Calculated properties

formula; case; functional; remark; lg of the substrate-to-substrate uptake rate ratio, Ru(0001) divided by Si3N4, T = 150 °C; lg of the substrate-to-substrate uptake rate ratio, Ru(0001) divided by Si3N4, T = 250 °C; lg of the substrate-to-substrate uptake rate ratio, Ru(0001) divided by Si3N4, T = 350 °C
bare Ru(0001) versus amorphous Si3N4 with 4.3 NH2 and 4.3 NH per nm²; "initial uptake of bis(ethylcyclopentadienyl)ruthenium after the inhibitor trimethylamine (100 Pa; a layer with a one-molecule gap in each cell wherever it stays), precursor at 10 Pa"; transition-state theory on optB88-vdW//r²SCAN+rVV10 (no better than guessing on published processes); "r2SCAN+rVV10 missed its lab check on sticking probabilities; first steps on ideal surfaces, not a film's selectivity; one patch of a glass that a learned potential made; the slab has a lower form; this approach missed its lab check on selectivity; uptake on Ru(0001) may be too high; uptake on Si3N4 is rough"; 20.4; 17.5; 15.3